DFT results

Crystal; Case; Theory; Remark; Result
dissociation of adsorbed SiF2 into SiF* and F* on Si-terminated NbSi2(10-12); -; rev-vdW-DF2; -; "F-Si bond length in the transition state (breaking bond) 1.93 angstrom; magnitude of the imaginary frequency at the transition state in the rigid-slab approximation 100 cm-1; net charge on the adsorbate at the saddle point (Bader partitioning) -0.73 e; zero-point vibrational energy correction to the forward reaction barrier -0.03 eV"
clean Si0.5Ge0.5(001)-(2×1), coherently strained to the Si lattice constant (−2.0%); reaction B (adatom) + Si (top layer) → B (top layer) + Si (adatom) (an adatom's exchange into the top layer), lateral cell area of 2.36 nm²; HSE06-D3(BJ)//r2SCAN+rVV10; "not checked against measurements; its electronic state is in doubt; one random arrangement of the alloy"; "E_act 0.79 eV; reverse barrier 1.18 eV"
an O vacancy with added 2 F near the interface of amorphous Al2O3 on amorphous InGaZnO4; 2.0 Å into the amorphous Al2O3 from interface 2; hybrid DFT (HSE06); one site in one model; total spin magnetization in charge state 0 0.00 μ_B
seventh transition state in the aqueous cleavage of the Si-N bond of Si(NH2)2F-NHSiH3 (a cluster model of silicon nitride) by water (helped by H3PO4); "3 further explicit waters, etchant at 1 mol/L, associative path; at this point: 2 H transfers"; B3LYP-D4/C-PCM; -; "length of the Si–N bond to the leaving group 1.850 angstrom; imaginary frequency (absolute value) 398 cm-1"